We ran r²SCAN on the CrN₂ (112̄0) surface [P6̄m2] (d_slab = 9.4 Å) (remark: doubtful) and found that its E_surf is 2.47 J/m2.
When ordered Ti₅Ta₀.₅Nb₀.₅ [C2/m] is calculated with r²SCAN, the average bond length from Ta to its 12 closest atoms is 2.921 angstrom and the average bond length from Nb to its 12 closest atoms is 2.932 angstrom.
We ran PET-OMat-S (machine-learned potential) on MnRu₅Ga₄ [P4/mmm] and found that its heat of formation is -0.23 eV per atom.
When the Sr₂Ta₂O₇ (110) surface [C2/m] (d_slab = 11.2 Å) is calculated with GGA-PBEsol, the IP is 6.07 eV.
We ran DFT-LDA on IrIn2 [Fm-3m] (remark: doubtful: it includes the strain energy of another functional's geometry) and found that its heat of formation is -0.18 eV per atom.
When the CaAl₄ (100) surface [I4/mmm] (d_slab = 6.4 Å) is calculated with HISS, the theoretical band gap is 0.00 eV.
We ran WC on the CrIr (101) surface [P4/mmm] (d_slab = 8.6 Å) (remark: doubtful: it includes the strain energy of another functional's geometry) and found that its E_surf is 2.71 J/m2.
When Ca₆HfSe₅S₃ [Fmm2] is calculated with LAK (remark: doubtful: it includes the strain energy of another functional's geometry), the Ca₆HfS₈–Ca₆HfSe₈ mixing energy (Fm3̄m endmembers as reference) is 11.75 meV per atom.
We ran GGA-PBEsol on the (10-10) surface of Mg6Ir2Ag [P-3m1] (7.9 Å film) and found that its E_surf is 1.40 J/m2.
We ran rSCAN on a 2D form of AsSeCl [P3m1] (1-layer slab) (remark: doubtful) and found that its IP is 5.87 eV.
When ordered Sn₀.₁₂₅Ge₀.₇₅Si₀.₁₂₅ [I4̄] is calculated with vdW-DF3-opt1 (remark: doubtful: it includes the strain energy of another functional's geometry), the heat of formation is 0.03 eV per atom.
We ran GGA-PBEsol on a slab model of the (101) surface of GdCo₂B₂ (approx. thickness 10 Å, Fe instead of the outermost Co) and found that its density of states within about 0.2 eV of the Fermi energy is 0.551 states/eV per atom, its spin polarization near E_F is 7.91 % and its maximum site-projected spin moment is 6.989 μ_B.
We ran r²SCAN+D3(BJ) on a neutral Hg vacancy (site 2 of 3) in Hg3Zn2SeTe4 [Imm2] (30-atom cell, from the pure elements) and found that its defect formation energy is 1.67 eV.
When Ga6PAs4Sb [Cm] is calculated with r²SCAN, the length of lattice vector a is 14.99 angstrom, the b-axis length is 4.023 angstrom and the cell length c is 9.629 angstrom.
When Sc₅Te₃ [P6₃/mcm] is calculated with r²SCAN+rVV10, the density of states within about 0.4 eV of the Fermi energy is 0.792 states/eV per atom.
We ran DFT-LDA on CaIn6Sn [P4/mmm] (remark: doubtful) and found that its density of states within about 0.4 eV of the Fermi energy is 0.433 states/eV per atom.
We ran r²SCAN+D3(BJ) on a 2D form of ordered WSe₁.₅Te₀.₅ [Pm] (1-layer slab) and found that its mean distance to the closest neighbouring atom is 2.575 angstrom, its out-of-plane distance between the outermost atoms is 3.746 angstrom, its length of lattice vector a is 3.326 angstrom and its b-axis length is 6.066 angstrom.
We ran vdW-DF3-opt2 on Ta_Hf[0] (next to 6 Te) in Hf₂TaSe₃Te₃ [P3m1] (periodic cell with 36 atoms) and found that its density of states within about 0.4 eV of the Fermi energy is 0.394 states/eV per atom.
When Nb₂ZnAl₃ [P6₃/mmc] is calculated with r²SCAN, the heat of formation is -0.41 eV per atom.
We ran r²SCAN on Zn_Al in CsAlF₄ [P6̄2m] (1 of 6 replaced) and found that its total magnetic moment per cell is 1 μ_B and its maximum site-projected spin moment is 0.276 μ_B.
We ran r²SCAN on Y₂LuAlN [P4/mmm] and found that its density of states within about 0.4 eV of the Fermi energy is 0.394 states/eV per atom and its Y₃AlN–Lu₃AlN mixing energy (Pm3̄m endmembers as reference) is 5.767 meV per atom.
When SrAuBi [P6̄m2] is calculated with HLE17, the density of states within about 0.2 eV of the Fermi energy is 0.138 states/eV per atom.
When Hf_Zr (site 2 of 2) in Zr₄GaC₂P [P6̄m2] (x_Hf = 25%) is calculated with r²SCAN, the length of lattice vector a is 3.391 angstrom, the cell length c is 13.03 angstrom, the average distance from the impurity site to the 3 nearest atoms is 2.289 angstrom and the atomic volume change ΔΩ/Ω_0 is -1.260 %.
We ran r²SCAN on I_S (5-fold site) in Y₂OS₂ [P2₁/c] (1 of 16 replaced) and found that its total magnetic moment per cell is 0.999 μ_B and its maximum site-projected spin moment is 0.050 μ_B.